DFT results

| compound | space group | system | functional | remark | result | measured |
|---|---|---|---|---|---|---|
| calcite-type ferric borate | - | - | DFT-HSE06 | - | calculated bandgap 3.72 eV | - |
| NbVO4 | P21/c | - | HSE06, on the structure from r2SCAN+U | - | electronic part of the relative permittivity (εel) 5.94 | - |
| cadmium polonide | F-43m, cubic | - | HSE06 with spin-orbit coupling | - | HSE06+SOC band gap 0.00 eV; E_inv (HSE06, negative for inverted bands) -0.71 eV | - |
| Cu2InAlTe4 | I-4, tetragonal | - | r2SCAN+rVV10, at 300 K with vibrations | - | equilibrium volume at 300 K (r2SCAN + phonons) 28.64 Å^3/atom | - |
| Sr3VO6 | Cmc21, orthorhombic | - | DFT-r2SCAN | - | largest d33 over all crystal orientations 3.5 pC/N; largest e33 over all crystal orientations 0.36 C/m²; largest transverse piezoelectric stress coefficient e31,f of a film clamped in plane 0.22 C/m²; hydrostatic piezoelectric coefficient dh 4.55 pC/N; lowest eigenvalue of the piezoelectric strain tensor d_3jk (field along polar axis 3) -0.4 pC/N; maximum shear piezoelectric coefficient 4.6 pC/N | - |
| Sn3O4 | P21/c | - | r2SCAN+rVV10 | - | highest principal lattice thermal conductivity (LTC) at 300 K from an r2SCAN phonon BTE calculation 13.16 W/m-K | - |
| Zn2NiTa2O8 | C2/c, monoclinic | - | DFT-r2SCAN | the magnetic order is undecided | maximum on-site magnetic moment 1.66 Bohr magnetons; magnetisation μ0M 0.16 T; min(E_non-FM) − EFM 0.0 meV per magnetic atom | - |
| Fe3Se8 | R-3, rhombohedral | - | DFT-r2SCAN | - | elastic shear modulus 30 GPa; elastic modulus 76 GPa | - |
| Cu2BeGeS4 | I-4, tetragonal | temperature: 600, bands: hse06, carriers: holes, doping: 19 | AMSET without the carriers' screening of phonons (r2SCAN's bands fitted to HSE06's, with spin-orbit coupling) | - | μp at 600 K from AMSET 26 cm²/Vs; second-best-axis μp at 600 K computed with AMSET 24 cm²/Vs; ratio of POP to total scattering rate for holes in the pristine crystal at T = 600 K 97 %; polar optical phonon scattering rate of holes in the pure crystal at 600 K 71.4 per ps; μh (p = 10¹⁹ cm⁻³, 600 K, AMSET) 17 cm²/Vs; p-type conductivity at p = 10¹⁹ cm⁻³ and 600 K (AMSET) 27 S/cm | - |
| Ga2AlAs3 | I-4m2, tetragonal | - | DFT-HSE06 | - | calculated bandgap 1.82 eV | - |
| La5Te5S2(20-3) slab | C2/m, monoclinic | - | r2SCAN+rVV10 | - | WF 3.98 eV | - |
| ScPdSi | Pnma, orthorhombic | - | DFT-r2SCAN | - | mass per unit volume 6.00 g/cm³; E_compound − E_competing phases -24 meV per atom; cohesive energy of the solid 5.27 eV atom⁻¹; total density of states (TDOS) at EF 0.46 per eV per atom | - |
| Fe3GaGe2 | P6/mmm, hexagonal | - | r2SCAN+DMFT at 600 K with a fixed double counting, paramagnetic, from the conductivity under 0.5 eV | - | plasma energy ħω_p from σ1(ω) below 0.5 eV in dynamical mean-field theory 4.01 eV | - |
| Ba2Bi(112) slab | I4/mmm, tetragonal | - | r2SCAN+rVV10 | - | WF 2.48 eV | - |
| V4SiC2 | Cmcm, orthorhombic | - | r2SCAN, for the best-conducting or the mean polarisation | above a zero of ε1 at 0.21 eV that is too damped to count | Epl of the lowest plasmon mode (best-conducting or average polarization) 21.97 eV | - |
| delta-aluminum oxide hydroxide | Pmn21, orthorhombic | - | G0W0@r2SCAN | - | minimum vertical band gap from one-shot GW with spin-orbit coupling 9.39 eV; calculated minimum direct gap minus fundamental gap from G0W0 with spin-orbit coupling 0.00 eV | - |
| PdCd2Ga | F-43m | - | DFT-r2SCAN | - | average volume per atom 17.8 Å^3/atom | - |
| SrCd2O3 | Immm, orthorhombic | - | DFT-r2SCAN | - | average volume per atom 14.9 Å^3/atom | - |
| Co21Al2B6 | Fm-3m, cubic | - | DFT-r2SCAN | - | bulk modulus B0 231 GPa | - |
| K3TaO4 | Fmm2, orthorhombic | - | DFT-r2SCAN | - | phononic thermal conductivity κph parallel to the crystallographic a axis at 300 K from the BTE at the r2SCAN level 1.07 W/m-K; lattice thermal conductivity along the b axis at 300 K (BTE, r2SCAN) 1.58 W/m-K; c-axis phonon thermal conductivity κph at T = 300 K (Boltzmann transport equation, r²SCAN meta-GGA) 0.89 W/m-K; phonon MFP at 50% of cumulative κL at 300 K from the Boltzmann transport equation with r2SCAN 5.6 nm; average lattice thermal conductivity κL at 300 K without isotope scattering (Boltzmann transport equation, r2SCAN) 1.18 W/m-K; four-phonon scattering rate of heat-carrying phonons normalized to their total rate at 300 K (Boltzmann equation, r2SCAN functional) 21.5 % | - |
| CaAl2O4 | P21 | (10-1) surface | DFT-r2SCAN | - | ionisation energy 6.89 eV | - |
| tetraphosphorus triselenide | Pnma, orthorhombic | - | DFT-HSE06 | - | calculated minimum direct band gap 2.44 eV | - |
| UAl(111) slab | Cmcm, orthorhombic | - | DFT-r2SCAN | - | WF 3.90 eV | - |
| LaPd5 | P6/mmm | (10-12) surface | DFT-r2SCAN | - | surface energy per unit area 1.57 J m-2 | - |
| YRuB2 | Pnma, orthorhombic | - | isotropic Eliashberg theory in PBEsol | - | isotropic Eliashberg Tc 17.1 K | superconducting temperature 7.8 K (LuRuB2 type) |
| ScInS3 | I41/amd | (001) surface | DFT-r2SCAN | - | surface energy per unit area 0.41 J m-2 | - |
| CaCoZr(PO4)3 | R3c, rhombohedral | - | Boltzmann equation in r2SCAN+U | - | κC/(κP + κC) at T = 300 K (r2SCAN+U phonon BTE) 49.08 %; r2SCAN+U BTE mode-averaged phonon linewidth normalized by frequency at 300 K 5.17 % | - |
| Cu3TaSe3S | R3m, rhombohedral | - | DFT-HSE06 | - | calculated bandgap 2.51 eV | - |
| NaLi2Ag2(001) slab | P4/mmm, tetragonal | - | DFT-r2SCAN | - | surface energy per unit area 0.54 J m-2 | - |
| Al2BiAs | I-42d, tetragonal | - | HSE06+D3 | - | calculated bandgap 1.49 eV | - |
| Nb4Cr2Si5 | Ibam | (110) surface | DFT-r2SCAN | - | WF 4.93 eV | - |
| Li2ZnSnS4 | Pmn21, orthorhombic | - | DFT-r2SCAN | - | mass per unit volume 3.18 g/cm³; E_compound − E_competing phases -18 meV per atom; cohesive energy of the solid 3.49 eV atom⁻¹ | Li2ZnSnS4 (phase not stated): density 3.173 g/cm³ (calculated from X-ray cell) |